Computed values

monoclinic Cs<sub>2</sub>In<sub>2</sub>As<sub>2</sub>O [No. 12] was studied in DFT-PBEsol, where its E<sub>form</sub> equals -0.8 eV/atom.
tetragonal Ag<sub>2</sub>ZnAsSe<sub>4</sub> [No. 82] was studied in hybrid DFT (HSE06) (remark: doubtful: it includes the strain energy of another functional's geometry), where its E<sub>form</sub> equals -0.2 eV/atom.
Within DFT-PBEsol, Ti4Co2Al5 [P2/m] is found to have an E<sub>form</sub> of -0.4 eV/atom.
Within DFT (r2SCAN), triclinic BaAs<sub>2</sub>Te<sub>2</sub>Se<sub>6</sub> [No. 2] is found to have an E<sub>form</sub> of -0.4 eV/atom.
monoclinic WTiSiGe<sub>3</sub> [No. 5] was studied in optB86b-vdW (remark: doubtful: it includes the strain energy of another functional's geometry), where its E<sub>form</sub> equals -0.2 eV/atom.
BaAs3 [C2/m] was studied in DFT (r2SCAN), where its E<sub>form</sub> equals -0.8 eV/atom.
BaCaCuO3 [C2/m] was studied in r2SCAN+D3(BJ)-ATM, where its E<sub>form</sub> equals -2.3 eV/atom.
Within PET-MAD-S 1.6 (machine-learned potential), hexagonal ZrAgAl [No. 194] is found to have an E<sub>form</sub> of -0.3 eV/atom.